DFT results

Calculations on γ-In2Se3 with DFT (r2SCAN) yield a shear modulus G of 13 GPa and a Young's modulus (Y) of 33 GPa. With DFT (r2SCAN), we obtain for PdNiFe2 (I-4m2) a computed band gap Eg of 0.0 eV. With DFT (PBE), we obtain for MnTa4B5 (Cmcm) (compare: mixture) a volume per atom (PBE) of 10.83 A^3/atom, a ΔEf (PBE) of -0.723 eV atom⁻¹ and a PBE maximum on-site magnetic moment of 1.92 μ_B. Calculations on MnCr2N (C222_1) with DFT (r2SCAN) yield a shear modulus G of 83 GPa and a Young's modulus (Y) of 186 GPa.